Computed values

When ordered InGa0.5Al0.5O3 (Cm) is calculated with SevenNet-0 (machine-learned potential), the formation energy is -1.93 eV/atom.
When the (11-20) surface of KAsF6 (R-3) (11.1 Å film) is calculated with DFT (r2SCAN), the surface energy is 0.12 J/m2.
We ran DFT-PBE on ordered GaP0.5As0.25Sb0.25(11-20) (R3m) (10.2 Å film) and found that its surface energy is 0.50 J/m2.
We ran EAM (force field) on Mo6AlPt (Pm-3) and found that its volume is 16.2 Å³/atom.
We ran MACE-MPA-0+D3(BJ) (machine-learned potential) on a 2D form of BiInSe3 (R3m) (1 layer) and found that its cleavage energy is 0.37 J/m2.
We ran LAK on a neutral H interstitial in MgO (P42/mnm) (32-atom cell, Mg-rich) (remark: doubtful: it includes the strain energy of another functional's geometry) and found that its formation energy is 3.18 eV.
When a neutral hafnium self-interstitial (Hf_i) in ordered Hf0.5Zr0.5O2 (P-4m2) (24-atom cell, from the pure elements) is calculated with PET-OMat-S (machine-learned potential), the formation energy is 3.72 eV.
When a neutral C-on-N antisite in Nb2CN (Pmm2) (32-atom cell, from the pure elements) is calculated with DFT (r2SCAN), the formation energy is 2.26 eV.
We ran DFT-PBE on the (110) surface of rock-salt TiN (Fm-3m) (9.0 Å film) and found that its work function is 3.08 eV. In experiments on TiN (Fm-3m), the work function is 4.7 eV.
We ran DFT (LDA) on a neutral bismuth vacancy (V_Bi) in beta-silver bismuth selenide (28-atom cell, from the pure elements) (remark: doubtful: it includes the strain energy of another functional's geometry) and found that its formation energy is 1.41 eV.
We ran DFT-PBE on a neutral interstitial lithium atom (Li_i) in ordered Ge0.2Si0.8 (Cm) (30-atom cell) and found that its largest shift of a host atom is 0.099 Å.
We ran DFT (LDA) on AlNbN2 (R-3m) and found that its volume is 9.2 Å³/atom.
When a substitutional magnesium impurity at the lithium site (Mg_Li) in LiCr3O8 (Pnnm) (1 in 4) is calculated with r2SCAN+rVV10 (remark: not the ground state; doubtful: it includes the strain energy of another functional's geometry), the substitution energy is -1.50 eV.
We ran DFT (LDA) on hexagonal close-packed zirconium(0001) (10.2 Å film) (remark: doubtful: it includes the strain energy of another functional's geometry) and found that its surface energy is 1.86 J/m2. In the lab, Zr (α (hcp), P63/mmc) shows a mean surface energy of 1.9 J/m².
When BaSr2CdGe4Si (Cm) is calculated with DFT-PBEsol, the mean distance from Sr to its 6 nearest neighbours is 3.283 Å and the mean distance from Ba to its 6 nearest neighbours is 3.347 Å.
We ran vdW-DF-cx on Ga substituting for Hf in HfSSe (P3m1) (under +1% of biaxial strain in the (0001) plane, 11.1% Ga) and found that its calculated widest gap near the Fermi level is 0.396 eV and its calculated gap between filled and empty levels is 0.000 eV.
When MnFeNi2 (P4/mmm) is calculated with DFT-PBEsol, the density of states within about 0.2 eV of the Fermi level is 0.760 states/eV per atom, the mean Fermi velocity is 3.666 10⁵ m/s, the spin polarisation near the Fermi level is -43.00 % and the largest spin moment on one atom is 3.337 μB.
When TiVO4 (Cmmm) is calculated with DFT-PBE, the volume is 10.4 Å³/atom.
We ran DFT-PBE on chalcopyrite cadmium germanium arsenide(1 1 0) (8.4 Å film) (remark: doubtful: it includes the strain energy of another functional's geometry) and found that its surface energy is 0.44 J/m2.
When neutral tellurium on the selenium site (Te_Se) (site 4 of 4) in ordered InTe0.5Se0.5 (P1) (32-atom cell) is calculated with PBE+D3(BJ), the mean outward shift of the defect site's first shell of neighbours is 0.090 Å and the largest shift of a host atom is 0.116 Å.
When ordered Ga0.5Al3.5N3P (P1) is calculated with vdW-DF-C09, the calculated widest gap near the Fermi level is 0.391 eV and the calculated gap between filled and empty levels is 0.391 eV.
We ran LDA (VWN) on LiBaH3 (lithium barium hydride) (Pm-3m) and found that its calculated widest gap near the Fermi level is 2.073 eV and its calculated gap between filled and empty levels is 2.073 eV.
When a (11-20)-oriented surface of CuCrS2 (copper chromium disulfide) (R3m) (3.5 Å film) is calculated with DFT (r2SCAN), the surface energy is 0.59 J/m2.
We ran RPBE+D3 on a (10-10)-oriented surface of AgCl (silver chloride) (P6_3mc) (14.5 Å film) and found that its ionization energy is 6.31 eV. Measurements on AgCl (Fm-3m) find an ionisation energy of 6 eV (photoemission threshold).